We ran DFT (r2SCAN) on Ga2 Pd2 Sc1 Zn1 [P-3m1] and found that its Sc 3d contribution to N(E$_{F}$) in states per eV per Sc atom is 0.94, its Pd 4d contribution to N(E$_{F}$) in states per eV per Pd atom is 0.25, its Zn 3d contribution to N(E$_{F}$) in states per eV per Zn atom is 0.013, its Ga 4s contribution to N(E$_{F}$) in states per eV per Ga atom is 0.059 and its Ga 4p contribution to N(E$_{F}$) in states per eV per Ga atom is 0.44. We ran DFT (r2SCAN) on Pb2 Pt3 Se2 [Cmcm] and found that its N(E$_{F}$) with SOC is 0.20 per eV per atom. We ran DFT (r2SCAN) on TiS [P63/mmc] and found that its Im ε$_{inter}$ at ħω = 3 eV is 9.4 and its Im ε$_{inter}$ at ħω = 5 eV is 5.2. We ran DFT (r2SCAN) on Sc4MgRh2Ga [R-3m] and found that its occupation n_4p per Ga atom is 2.8 and its gallium 4p band centre (filled states only, Fermi level at zero) is -2.37 eV. When Ni5 Sb2 [C2/m] is calculated with DFT (r2SCAN), the ⟨V$_{Bader}$⟩(Ni) is 11.5 Å3 and the ⟨V$_{Bader}$⟩(Sb) is 17.8 Å3. When Cs2 H2 O14 P4 Si1 [P-1] is calculated with DFT (r2SCAN), the second-order elastic constant C$_{45}$ is -0.1 GPa, the second-order elastic constant C$_{46}$ is -1.8 GPa and the second-order elastic constant C$_{56}$ is -2.8 GPa. We ran DFT (r2SCAN) on Si1 Sr2 Zn2 [C2/m] and found that its reflectance at a wavelength of 450 nm is 40 %, its reflectance at a wavelength of 550 nm is 46 %, its reflectance at a wavelength of 633 nm is 49 % and its reflectance at a wavelength of 650 nm is 49 %. When chromium germanium telluride [R-3] is calculated with r2SCAN+rVV10, the calculated volume deformation potential of the minimum direct band gap is 0.55 eV, the volume dependence of the magnetic moment, ∂ln m/∂ln V is 0.26 and the bulk modulus −V(∂P/∂V) is 24.6 GPa. Measurements on CrGeTe3 (R-3) find a bulk modulus of 48 GPa (298 K, Birch-Murnaghan fit with pressure derivative 4, high-pressure XRD).